Computed values

We ran spin-polarised G0W0@r2SCAN on CuCrO₄ (copper chromate) [Cmcm, no. 63] and found that its energy of the lowest unoccupied d state above the CBM (G0W0 from r2SCAN) is 0.00 eV.